Computed values

With r2SCAN+rVV10, we obtain for a free-standing (001) film of 4 cation layers cut from antipolar orthorhombic (Pbca) ZrO2 (indexed on a 10.1 × 5.3 × 5.1 Å cell, bare) (remark: not checked against measurements) a bulk energy difference ΔE, parent phase minus monoclinic (P21/c) phase of 21.0 meV per cation.
With one-shot HSE06 on r2SCAN+rVV10 orbitals and geometries, we obtain for an unsupported 5-cation-layer HfO₂ (101) slab cleaved from the tetragonal P42/nmc phase (1 oxygen per 45 Å² of each face exchanged for 2 fluorine apiece, indices for lattice parameters 3.6, 3.6 and 5.2 Å) (remark: not checked against measurements) a bulk energy difference ΔE, parent phase minus monoclinic (P21/c) phase of 155.5 meV per cation.